Simulation summary

InSnI₃ (space group #12) by HSE -> volume 43.8 Å³/atom